Simulation summary

When w-indium nitride (gap: HSE06, wavelength: 193, period: 100, width: 30, height: 150) is calculated with an index that was given by hand (remark: with an index that was given by hand), the wire-grid extinction ratio at 193 nm is 56.4 dB, the wire-grid transmittance at 193 nm is 28 %, the film's refractive index n at 193 nm is 2.21 and the film's extinction coefficient k at 193 nm is 1.19.
When CaSi4Y (No. 119) is calculated with DFT (r2SCAN), the width of the hyperbolic range of photon energy is 0.00 eV, the chroma C* is 5, the lightness L* is 78, the redness a* is 1, the yellowness b* is 5 and the least plasma energy over polarisations is 3.05 eV.
We ran Boltzmann equation in r2SCAN, with Re's mass set to 300 on AlReSi (No. 107) (temperature: 300, mass of: Re, mass: 300.0) and found that its mean lattice thermal conductivity at 300 K by the Boltzmann equation in r2SCAN, with one element's mass changed is 23.06 W/(m K), its lattice thermal conductivity in its best direction at 300 K by the Boltzmann equation in r2SCAN, with one element's mass changed is 23.41 W/(m K), its lattice thermal conductivity in its worst direction at 300 K by the Boltzmann equation in r2SCAN, with one element's mass changed is 22.37 W/(m K), its ratio of the best direction's lattice thermal conductivity to the worst's at 300 K by the Boltzmann equation in r2SCAN, with one element's mass changed is 1.05, its mean lattice thermal conductivity with one isotope of each element at 300 K by the Boltzmann equation in r2SCAN, with one element's mass changed is 23.32 W/(m K) and its mean width of the phonons, as a share of their frequency, at 300 K by the Boltzmann equation in r2SCAN, with one element's mass changed is 0.72 %.
When Al5Ti3Zn4 (No. 47) is calculated with DFT (r2SCAN), the calculated band gap is 0.00 eV.
When Cs3CuO3 (No. 12) is calculated with r2SCAN+U, the density is 5.36 g/cm³ and the energy above competing phases is 61 meV/atom.
We ran DFT (r2SCAN) on AcBeSi (P63/mmc) and found that its largest atomic moment is 0.14 μB, its magnetisation is 0.10 T and its size of the spin polarisation at Fermi level is 24 %.
When Cs2LiPd3RhTe6 (No. 166) is calculated with r2SCAN+rVV10, the formation energy is -0.71 eV per atom.
We ran Boltzmann equation in r2SCAN+U on Cu2Ge4O13Sc2 (No. 11) (remark: without scattering by spins) and found that its ratio of the best direction's lattice thermal conductivity to the worst's at 300 K by the Boltzmann equation in r2SCAN+U is 1.30, its lattice thermal conductivity in its worst direction at 300 K by the Boltzmann equation in r2SCAN+U is 2.94 W/(m K) and its mean lattice thermal conductivity in r2SCAN+U at 300 K is 3.30 W/(m K).
We ran DD-RSH-CAM with spin-orbit coupling on As2Ga3LiSe2 (No. 115) and found that its calculated excess of the least direct gap over the band gap by DD-RSH-CAM is 0.00 eV.
We ran linear response in r2SCAN on HfTaN2 (Pbcm) and found that its electron-phonon coupling λ is 0.45.
We ran DFT (PBEsol) on O2PdSc (No. 166) and found that its formation energy is -2.26 eV per atom.
We ran DFT (r2SCAN) on NbRu2Y2 (No. 43) and found that its logarithmic mean energy of the phonons that couple in r2SCAN is 10.9 meV, its London penetration depth without defects in r2SCAN is 116 nm, its coherence length without defects is 25 nm, its spread of the superconducting gap over the Fermi surface in r2SCAN is 30 % and its product of λ and the phonons' mean square energy in r2SCAN is 157 meV².
When Ni2TaTe2 (No. 62) is calculated with DFT (r2SCAN), the bulk modulus is 36 GPa.
We ran DFT (r2SCAN) on ordered Mg0.5Hg0.5As2 (No. 22) and found that its density is 5.79 g/cm³, its energy above competing phases is 71 meV/atom and its cohesive energy is 2.46 eV/atom.
When Ti2VW (F-43m) is calculated with DFT (r2SCAN), the bulk modulus is 157 GPa.
We ran DFT (r2SCAN) on BiFeO6SrTi (No. 7) and found that its net magnetic moment is 0.00 μB per atom.
We ran DFT (r2SCAN) on Ti5B4C3 (Cmmm) and found that its calculated band gap is 0.00 eV.
When Cu2O3Pd (No. 66) is calculated with r2SCAN+U, the bulk modulus is 170 GPa.
We ran DFT (r2SCAN) on a (01-12)-oriented surface of ReTi4Zr4 (No. 146) and found that its surface energy is 1.94 J/m².
We ran DFT (r2SCAN) on InSbO4 (indium antimonate) (No. 109) and found that its net magnetic moment is 0.00 μB per atom.
We ran Boltzmann equation in r2SCAN+U+rVV10 on 2H-barium nickelate (No. 194) (temperature: 300) and found that its mean lattice thermal conductivity at 300 K by the Boltzmann equation in r2SCAN+U is 16.90 W/(m K), its lattice thermal conductivity in its worst direction at 300 K by the Boltzmann equation in r2SCAN+U is 3.29 W/(m K), its ratio of the best direction's lattice thermal conductivity to the worst's at 300 K by the Boltzmann equation in r2SCAN+U is 13.42, its mean width of the phonons, as a share of their frequency, at 300 K by the Boltzmann equation in r2SCAN+U is 2.25 % and its share of the lattice thermal conductivity that is tunnelling between modes at 300 K by the Boltzmann equation in r2SCAN+U is 2.21 %.
When SiBC2 (F-43m) is calculated with G0W0@r2SCAN, the least direct gap by G0W0 from r2SCAN is 3.62 eV and the excess of the least direct gap over the band gap by G0W0 from r2SCAN is 0.17 eV.
We ran G0W0@r2SCAN, with spin-orbit coupling where it matters, at 300 K on ZrSnSi2Se6 (P312) (start: r²SCAN, carriers: holes) and found that its density-of-states mass of the holes by G0W0 is 3.57 mₑ.
When Fe3Ga4Sc2 (No. 69) is calculated with DFT (r2SCAN), the largest atomic moment is 2.58 μB, the magnetisation is 0.44 T, the size of the spin polarisation at Fermi level is 29 % and the lead of parallel spins over the best other order is 7 meV per magnetic atom.
We ran DFT (r2SCAN) on Be3GeS5 (No. 20) and found that its calculated least direct gap is 2.66 eV.
When a (001)-oriented surface of Ge3InO4Sc4 (No. 115) is calculated with DFT (r2SCAN), the surface energy is 0.75 J/m².
We ran r2SCAN, quasi-harmonic to first order on LaTaO4 (lanthanum tantalate) (No. 13) and found that its mean linear thermal expansion at 300 K by r2SCAN is 7.4 10⁻⁶/K, its mean linear thermal expansion from 300 to 1000 K by r2SCAN is 8.4 10⁻⁶/K, its mean Grüneisen parameter at 300 K by r2SCAN is 1.32, its thermal pressure coefficient at 300 K by r2SCAN is 3.08 MPa/K, its thermal expansion along a at 300 K by r2SCAN is 3.2 10⁻⁶/K and its thermal expansion along b at 300 K by r2SCAN is 12.3 10⁻⁶/K. Experimentally, LaTaO4 (layered perovskite) has a linear thermal expansion coefficient of 5.33 10⁻⁶/K (dilatometry).
We ran DFT (r2SCAN) on the (010) surface of MgZnSc6Ti8N16 (Pmm2) and found that its surface energy is 1.28 J/m².
When clinopyroxene-type lithium metavanadate is calculated with DFT (r2SCAN), the density is 3.03 g/cm³, the energy above competing phases is -4 meV/atom and the cohesive energy is 5.48 eV/atom. When it is measured, the density is 3.005 g/cm³ (single crystal, Archimedes).
When Nb2O15Sr4Ti3 (No. 166) is calculated with DFT (r2SCAN), the volume is 12.6 Å³ per atom.
When Ga2WN4 (R-3) is calculated with DFT (r2SCAN), the shear modulus is 56 GPa and the Young's modulus is 150 GPa.
We ran DFT (r2SCAN) on B12Na (No. 225) and found that its shear modulus is 79 GPa and its Young's modulus is 208 GPa.